{"compound": "monoclinic Hg3S2Se", "space_group": "Cm", "system": "(010) facet, 19.0-Å-thick slab", "method": "PBEsol", "IP [eV]": 5.36}
{"compound": "corundum-type Ga2O3", "system": "(0001) facet, 4.5-Å-thick slab", "method": "revPBE", "IP [eV]": 6.04}
{"compound": "orthorhombic In2AlN3", "space_group": "Imm2", "system": "(010) facet, 5.1-Å-thick slab", "method": "HSE06@PBE", "IP [eV]": 5.47}
{"compound": "orthorhombic Cd2SSe", "space_group": "Pmn2_1", "system": "(100) facet, 4.2-Å-thick slab", "method": "HSE06@PBE", "IP [eV]": 6.56}